Q: What does DD-PBE0 on HSE06 geometries give for the (Ge$_\text{Ga}$–V$_\text{Ga}$) defect complex in α-gallium mononitride (charge 0, spin 1, about C1 symmetry, nucleus: Ga with 4 N at 1.93 to 1.96 Å, 3.33 Å from the atom with the most spin) (remark: the isotropic part lacks core polarization)?
A: The A$_{iso}$(⁶⁹Ga) is -46.7 MHz and the ⁶⁹Ga anisotropic hyperfine parameter b (A∥ = a + 2b) is 0.52 MHz.